We ran PET-MAD-S 1.6 (machine-learned potential) on orthorhombic Mg₂LaYSc₂Pt₄ (space group C222) and found that its mean atomic volume is 21 Å³ per atom.